Calculated properties

## m-zirconium(IV) oxide, La_Zr–V_O pair, q = -1, 3-fold coordinated O site, host O–Zr bond lengths 2.05–2.16 Å
r²SCAN results
remark: such values missed their lab check, which had only other elements
Zr 3d binding energy shift relative to defect-free bulk in the initial-state approximation (single atom 2.7 Å from the defect centre): -0.86 eV
Zr 3d binding energy shift relative to defect-free bulk in the initial-state approximation (single atom 2.8 Å from the defect centre): -0.55 eV
Zr 3d binding energy shift relative to defect-free bulk in the initial-state approximation (single atom 4.0 Å from the defect centre): -0.27 eV